Formula & Symmetry & System & Functional & Remark & E$_{surf}$ [J m-2] \\
\hline
Ti$_2$Cr$_2$C$_3$N & R$\bar{3}$m & (11$\bar{2}$0)-oriented surface, slab thickness = 5.9 Å & r2SCAN+rVV10 & - & 3.07 \\
Cd$_4$ZnS$_4$Te & I$\bar{4}$m2 & (100)-oriented surface, slab thickness = 8.3 Å & DFT-r2SCAN & - & 0.38 \\
AuAl & Pnma & (100) surface, 15.5 Å film & SevenNet-0 (machine-learned potential) & - & 0.81 \\
HfTi$_2$Al$_4$ & I4/mmm & (101)-oriented surface, slab thickness = 8.3 Å & HISS & doubtful: it includes the strain energy of another functional's geometry & 1.95 \\
V$_5$Mo$_7$ & C2/m & (100)-oriented surface, slab thickness = 19.4 Å & AM05 & doubtful: it includes the strain energy of another functional's geometry & 3.24 \\
platinum disulfide & Fd$\bar{3}$m & (001)-oriented surface, slab thickness = 10.0 Å & DFT-r2SCAN & - & 0.91 \\
BaFeSi$_3$ & I4mm & (100)-oriented surface, slab thickness = 10.6 Å & MACE-MPA-0 (machine-learned potential) & - & 0.86 \\
Ta$_{10}$Nb & C2/m & (001)-oriented surface, slab thickness = 14.2 Å & DFT-r2SCAN & - & 2.83 \\